{"compound": "rhombohedral Mg₂HgZn₂Te₅", "space_group": "No. 160", "method": "LDA", "remark": "doubtful: it includes the strain energy of another functional's geometry", "formation energy [eV/atom]": -0.43}
{"compound": "trigonal CsGeSbCl₆", "space_group": "No. 149", "method": "TASK", "electron effective mass [m_e]": 1.37}
{"compound": "monoclinic W₄Ge₃Si₅", "space_group": "No. 8", "system": "(010) plane strained biaxially by +3.6%", "method": "LDA", "density of states within about 0.4 eV of the Fermi level [states/eV per atom]": 0.229}
{"compound": "triclinic Cu₂CdPbSeS₃", "space_group": "No. 1", "method": "PBEsol", "formation energy [eV/atom]": -0.32}
{"compound": "trigonal BaSrIn₄O₈", "space_group": "No. 162", "method": "WC", "electron effective mass [m_e]": 0.26}
{"compound": "monoclinic Co₃Ru₇", "space_group": "No. 12", "method": "PBEsol", "density of states within about 0.2 eV of the Fermi level [states/eV per atom]": 1.091}
{"compound": "orthorhombic tantalum phosphide", "space_group": "No. 63", "method": "HSE06", "density of states within about 0.2 eV of the Fermi level [states/eV per atom]": 0.333, "mean Fermi velocity [10⁵ m/s]": 6.558}
{"compound": "monoclinic Zr₄RhPdP₂", "space_group": "No. 6", "method": "PET-OMat-S (machine-learned potential)", "formation energy [eV/atom]": -1.02}
{"compound": "rhombohedral Sc₂GeO₄", "space_group": "No. 166", "method": "r2SCAN", "lattice constant a [Å]": 3.242, "lattice constant c [Å]": 30.45, "density [g/cm³]": 4.071, "mean distance to the nearest neighbour [Å]": 2.154, "shortest distance from O to its first shell of neighbours [Å]": 2.008, "longest distance from O to its first shell of neighbours [Å]": 2.372}
{"compound": "tetragonal Mo₃Ga₂", "space_group": "No. 127", "system": "constrained to the Mo₃Al₂ lattice", "method": "PBEsol", "reflectance at 589 nm [%]": 49.11, "refractive index at 589 nm": 3.993, "extinction coefficient at 589 nm": 2.541, "refractive index at 193 nm": 1.531, "extinction coefficient at 193 nm": 1.669}
{"compound": "trigonal CsLaZnF₆", "space_group": "No. 149", "method": "r2SCAN", "electron effective mass [m_e]": 0.62}
{"compound": "hexagonal Ti₂MoC₂", "space_group": "No. 187", "method": "PBEsol", "theoretical band gap [eV]": 0.00}
{"compound": "rhombohedral NbWCo₉Cu", "space_group": "No. 160", "method": "r2SCAN", "density [g/cm³]": 10.46, "mean distance to the nearest neighbour [Å]": 2.477, "lattice constant a [Å]": 5.075, "lattice constant c [Å]": 18.58, "mean distance from the Nb site to its 12 nearest neighbours [Å]": 2.559}
{"compound": "Ag2CdGeSSe3", "space_group": "Aem2", "method": "r2SCAN", "hole mass (harmonic mean over directions) [m_e]": 0.213, "energy relative to the Cm order [meV/atom]": 1.042}
{"compound": "orthorhombic BaCa₃Se₄", "space_group": "No. 74", "method": "GLLB-SC", "theoretical band gap [eV]": 3.99}
{"compound": "monoclinic NbCuTe₂", "space_group": "No. 11", "method": "PBEsol", "volume [Å³/atom]": 21.6}